Within r2SCAN shifted to the HSE06 gap, orthorhombic InS5Sr2Y (Cmc2_1, #36) is found to have a refractive index along the a axis at 589 nm of 2.45, a refractive index for 589 nm light polarised parallel to the b-axis of 2.44 and a refractive index at 589 nm for light polarized along c of 2.47.
SrTeSe2 (Pm) was studied in r2SCAN+rVV10, where its mean atomic volume equals 29 Å³/atom.